Crystal	Symmetry	Case	Functional	Remark	Result
gaseous GaMe2(NMe2)	-	name: (dimethylamido)dimethylgallium	ωB97M-V without VV10//ωB97X-D3(BJ)	not checked against measurements	mean static electronic polarizability volume α′ 13.5 Å³
normal Si-Si linkage near the interface of Si-lattice-matched strained Si$_{0.75}$Ge$_{0.25}$(001) with SiO$_{2}$	-	1.6 Å into the Si0.75Ge0.25 from interface 1, total charge 0, reaction: among the atoms of Si-Si + H2O, a step that breaks Si-Si and O-H and forms Si-O, Si-H and Si-O	r2SCAN	one path at one site in one model; a more direct path may be much lower; only H's modes are counted, with one too many at the saddle; not checked against measurements	ΔZPE of the forward barrier for H -0.093 eV; zero-point energy contribution to the forward reaction barrier for deuterium -0.066 eV; ΔZPE of the reverse barrier with hydrogen 0.017 eV; ZPE(transition state) − ZPE(final state) for deuterium 0.012 eV; change in reaction energy due to zero-point energy, for hydrogen -0.109 eV; zero-point energy contribution to ΔE of reaction, with deuterium -0.077 eV
methylated amorphous SiO2 (a model of SiOCH), with 2.8 Si-CH3 and 1.4 OH per nm², carrying the product of O-H* + Ru(PhEt)(Et-chd) → O-Ru(PhEt)(Et-chd·H)*	-	reaction Ru(PhEt)(Et-chd·H)* + H2 → Ru(Et-chd·H)(H2)* + PhEt (with further changes of bonds), 10 Pa gas pressure, 1.45 nm² cell	transition-state theory on ωB97M-V//r2SCAN+rVV10	not checked against measurements; a lower path may exist; a structure isn't fully relaxed; an unconfirmed saddle; one patch of a glass that a learned potential made; the saddle may be that of another motion; the slab may have a lower form; with estimated vibrations	Arrhenius activation energy of the reaction from the adsorbed state at 250 °C 1.21 eV; log10 of the surface reaction rate constant relative to the adsorbed state, k in s⁻¹, T = 250 °C -2.0; decadic logarithm of the reaction probability per incident molecule at 250 °C -13.9
gas-phase reaction PH2(NMe2) → PH2 + NMe2	-	-	r2SCAN-D4//PBE0-D3(BJ)	not checked against measurements	DH_298 (bond dissociation enthalpy) 246.1 kJ/mol
amorphous In-Ga-Zn oxide (In:Ga:Zn = 5:1:6)	-	O atom (bonded to 4 In; 3.44 Å from the defect) at an O vacancy holding one H (charge -1; as H on metal; the missing O was bonded to 3 In; nearest metals In at 1.9 Å, In at 2.2 Å, In at 2.4 Å, In at 2.5 Å and Ga at 3.6 Å)	r2SCAN	such values missed their lab check; a learned potential made the glass; it may ionize in a larger cell; metals trap two of the electrons, and in HSE06 such forms are almost never as stable as charge +1; includes a lasting rearrangement of the glass	¹⁷O QCC (C_Q) 2.29 MHz; EFG asymmetry parameter η 0.73
the aqueous cleavage of the Ge-O bond of Ge(OH)3-OGe(OH)3 (a cluster model of GeO2) by HF with H3O⁺	-	3 further explicit waters, etchant at 1 mol/L, its parts already together, associative path	LC-ωPBE-D3(BJ)/SMD//B3LYP-D4	this method missed its lab check; in ωB97M-V/SMD it lies below a neighboring minimum, so is no barrier from that side	ΔG of TS2 vs. separated reactants (H transfer, 25 °C) 21.7 kJ/mol
one Hf atom on defect-free freestanding single-layer 1T-HfSe$_{2}$	-	-	RPBE on r2SCAN+rVV10 geometries	the same calculation in r2SCAN+rVV10 missed its lab check; may not be converged	maximum binding energy over all sites, relative to the free atom (positive = bound) 4.00 eV; transition-state energy for penetration relative to the free atom -2.47 eV
otherwise clean Si(001)-2×1 under −3.0% in-plane strain	-	reaction SiH2* → SiH* + H* (decomposition of an adsorbed fragment; the group's H moves to a surface Si atom that is two bonds from its site) bridging the two atoms of one dimer (Si and Si), A = 2.22 nm² per surface cell	r2SCAN+rVV10	-	ΔZPE‡ -0.10 eV
Br⁺ elimination from MgBr$_{2}$⁺ in vacuum to yield MgBr	-	-	ωB97M-V//ωB97X-D3(BJ)	not checked against measurements	E$_{diss}$ at 0 K 5.41 eV
ZrSiO$_{4}$ (amorphous)	-	reaction Si-O + H2O → Si-OH + H-O of one molecule with one Si-O bond, local geometry of one site picked for a low-energy final state: 1.62 Å bond from the attacked Si (4 O ligands) to the leaving O (bound to 1 Si and 2 Zr, angles to the bond 90° and 171°)	transition-state theory on r2SCAN+rVV10	not checked against measurements; a learned potential made the glass; other bonds change too; includes the molecule's move from another atom, where it may react more easily; the attacked bond doesn't fully break; a higher saddle may lie on the way; no tunnelling or back reaction	pre-exponential factor including the ZPE term at 25 °C (log10 of the value in s⁻¹) 13.6; pre-exponential factor including the ZPE term at 400 °C (log10 of the value in s⁻¹) 13.3; pre-exponential factor including the ZPE term at 900 °C (log10 of the value in s⁻¹) 13.2
α-ThSi2-type lanthanum disilicide	I4$_{1}$/amd	-	RPBE	not checked against measurements	Sharvin conductance per unit area through the (001) plane 0.544 ×10¹⁵ S/m²; Sharvin conductance per unit area through the (100) plane 0.553 ×10¹⁵ S/m²; Sharvin conductance per unit area through the (110) plane 0.559 ×10¹⁵ S/m²; Sharvin conductance per unit area through the (101) plane 0.548 ×10¹⁵ S/m²; Sharvin conductance per unit area through the (111) plane 0.559 ×10¹⁵ S/m²; ballistic conductance per area, mean over all planes 0.556 ×10¹⁵ S/m²
silicon dangling bond with back bonds to two silicon atoms and one oxygen atom near the interface of HfO$_{2}$/nitrided SiO$_{2}$ on (001) silicon	-	0.4 Å from the bottom SiO$_{2}$/Si(001) interface (interface 4), on the Si side	HSE06	one site in one model; this method failed its lab check	disproportionation energy U_eff for 2 D^q → D^(q+1) + D^(q−1), q = 0 0.85 eV